First-principles data

r²SCAN and PBEsol+U gives monoclinic Bi₂MnS₄ (space group C2/m) a strongest infrared line wavenumber of 114 cm⁻¹, an absolute infrared intensity of the most intense band of 1078 km/mol, a total infrared absorption intensity of 4761 km/mol and an ωLO,max of 303 cm⁻¹.
r2SCAN meta-GGA predicts that orthorhombic KCuPO₄ (space group Cmce) has an energy above the ground-state hull of 0.0 meV per atom, a cohesive energy (E_coh) of 4.80 eV per atom and a mass density of 3.22 g/cm^3.
In the lab, SiC (phase not stated) shows a zone-centre LO phonon of 29.15 THz. r2SCAN meta-GGA gives 57R-SiC (space group R3m) a strongest infrared line wavenumber of 800 cm⁻¹, an absolute infrared intensity of the most intense band of 1641 km/mol, a total infrared absorption intensity of 2584 km/mol and an ωLO,max of 978 cm⁻¹.
r²SCAN + SOC gives p-type carriers in tetragonal Rb₂HgO₂ (space group I4/mmm) a Seebeck coefficient at 300 K and a carrier concentration of 1e+18 cm⁻³ of 662 uV/K, a Seebeck coefficient at 300 K and a carrier concentration of 1e+19 cm⁻³ of 465 uV/K, a Seebeck coefficient at 300 K and a carrier concentration of 1e+20 cm⁻³ of 277 uV/K and a Seebeck coefficient at 300 K and a carrier concentration of 1e+21 cm⁻³ of 146 uV/K.